Calculated properties

We ran a learned potential, harmonic, on a structure that the potential relaxed and DFT didn't on LaO3 (Cmcm) and found that its frequency of the softest zone-centre optic mode with a machine-learning interatomic potential (negative when imaginary) is -454 cm-1, its ω_max(Γ) (MLIP, no LO-TO splitting) is 1184 cm-1, its phonon ω_min over cell-doubling q (ML potential, < 0 if imaginary) is -464 cm-1, its largest imaginary phonon frequency from a machine-learning potential (given as negative, 0 if none) is -464 cm-1 and its maximum phonon frequency (machine-learning potential) is 1184 cm-1.